HSE06+D3 run on C14H8Se2 (#14), at 6 GPa finished: computed energy band gap = 2.8 eV